DFT results

## rhombohedral Sr3YRhO6 (space group R-3c), at 600 K
DFT-r2SCAN results
lattice thermal conductivity κL of an individual 100 nm crystallite along the a axis: 2.1 W m-1 K-1
intragranular κ_lat along the b axis (grain size 100 nm): 2.1 W m-1 K-1
κL along c in a single 100 nm grain: 3.8 W m-1 K-1